DFT results

intrinsic SF on (111) in a disordered face-centred cubic Ir0.667Ru0.333 alloy, in the absence of segregation / PBEsol on r2SCAN geometries (remark: the same calculation in r2SCAN missed its lab check) / fault energy per unit area 140 mJ/m²
NiSi in Pnma, MnP-type, b < a < c, uniaxial compression along [001], all other stress components relaxed / DFT (r2SCAN) / lowest elastic wave modulus when strained 8% in compression 4.4 GPa
6-atom Cu nanocluster on NH2- and H-functionalized Si(100)-(2×1) (one of each per dimer, all NH2 along one edge of the row), not reacted with the substrate / HSE06+D3(BJ)//r2SCAN+rVV10 (remark: the same calculation in r2SCAN+rVV10 missed its lab check; an atom lies within the surface; a larger cell may hold a lower, longer shape; rests on an intact structure that is metastable against reacting with the surface; the flat form isn't level) / energy of the heaped or upright form less the flat-lying form -0.49 eV
a parallel bilayer of InSe with its upper layer shifted 5/12 of the cell's long diagonal from AbbA AbbA stacking, under a vertical pressure of 4 GPa, sites lettered from the bottom, anions in capitals, AbbA BccB is at 1/3 / r2SCAN+rVV10 (remark: not checked against measurements) / energy (enthalpy) relative to AbbA BccB stacking 33.17 meV per unit cell / van der Waals gap (distance between facing atomic planes) 2.712 Å / potential step (top vacuum minus bottom vacuum) -2.3 mV